[scalar-relativistic r2SCAN] two-atom system of uncharged S and Hf in free space, lowest state found, E(AB) − E(A) − E(B) (remark: not checked against measurements; lacks spin-orbit coupling, which matters here): interatomic potential energy U(r) at r = 1.5 Å = 9.565 eV, interatomic potential energy U(r) at r = 1.6 Å = 3.485 eV, interatomic potential energy U(r) at r = 1.8 Å = -3.247 eV, interatomic potential energy U(r) at r = 2 Å = -5.781 eV